Calculated properties

Within HSE06, vanadium substituting for silicon complexed with chlorine substituting for carbon in 4H-silicon carbide (4H polytype, charge -1, spin 3/2, on the hexagonal site of C and the hexagonal site of Si, about Cs symmetry, nucleus: V with 3 C at 1.99 to 2.00 Å and 1 Cl at 2.34 Å, part of the defect and with the most spin) (remark: transition-metal guests' couplings missed their lab check; the orbital term is left out, and may be large) is found to have an isotropic ⁵¹V hyperfine coupling a of 43.9 MHz and an axial ⁵¹V hyperfine coupling b (A∥ = a + 2b) of 42.6 MHz.